Calculated properties

compound  space group  system  functional  remark  result
Na3BiO4  I-42m, No. 121  (100)-oriented surface, 13.1 Å slab  DFT (PBE)  -  electron affinity (EA) 5.13 eV
SbTaSe4  Cm  sheet, 1 layer  PET-OMat-S (machine-learned potential)  doubtful: it includes the strain energy of another functional's geometry  ΔEf -0.37 eV atom⁻¹
zinc-blende carborundum  -  (110)-oriented surface, H-capped slab of thickness 18.6 Å  DFT (LDA)  doubtful: it includes the strain energy of another functional's geometry  surface energy γ relative to the bulk crystal and gas-phase H2 -0.176 J m-2
MgCdZn2O4  P3m1  neutral O vacancy (next to 4 Zn), 32-atom cell, from the pure elements  PBE+D3  doubtful: it includes the strain energy of another functional's geometry  formation energy E_f 3.81 eV
InGaAl4N6  Cm, No. 8  -  DFT (PBE)  doubtful  harmonic mean of the directional hole effective masses 1.323 m_0
HfLiGa  P-6m2, No. 187  (11-20)-oriented surface, 11.0 Å slab  DFT (r2SCAN)  -  density of states within about 0.2 eV of the Fermi energy 0.905 states/eV per atom
ordered Sn0.5Ge0.5SSe  -  sheet  DFT (PBE)  doubtful  electron affinity (EA) 5.41 eV
YHg  Pm-3m, No. 221  (110)-oriented surface, 15.6 Å slab  optB88-vdW  doubtful  density of states within about 0.2 eV of the Fermi energy 1.163 states/eV per atom
ordered Ba1.5Sr0.5H3NSe6  P-6, No. 174  P_Se (2-fold site), 1/12 substitution  DFT (r2SCAN)  doubtful  maximum spin magnetic moment on a single atom 0.170 μ_B
ordered W0.5Mo0.5Si2  C2/m, No. 12  (100)-oriented surface, 3.9 Å slab  DFT (PBEsol)  -  vacuum work function 4.46 eV
WMoGe2Si2  Cmmm  (100) surface, 7.0 Å film  DFT (PBE)  -  ⟨dNN⟩ 2.565 angstrom; film thickness measured between the outermost atomic centers 5.022 angstrom; separation of the closest pair of atoms 2.501 angstrom
Sb2SSeI2  Pmn21, No. 31  V_Sb^{0} (5-fold site), relative to the pure elements, supercell of 24 atoms  MACE-MPA-0+D3(BJ) (machine-learned potential)  -  formation energy E_f 2.41 eV
Ba2PbZn3O6  C2  -  DFT (PBE)  -  average volume per atom 17.1 A^3/atom
Mn5O8  C2/m, No. 12  V_O^{0} (site 2 of 3), 26-site supercell  optB88-vdW  -  total spin magnetic moment of the cell 0.000 μ_B; maximum spin magnetic moment on a single atom 4.159 μ_B
ordered MgFeClI2.5Br0.5  -  sheet  DFT (r2SCAN)  -  magnetic moment per atom 0.67 Bohr magnetons per atom
ordered Zr0.25Ti0.75N  Pm-3m, No. 221  V_Zr^{0}, relative to the pure elements, supercell of 32 atoms  SevenNet-0 (machine-learned potential)  -  formation energy E_f 3.58 eV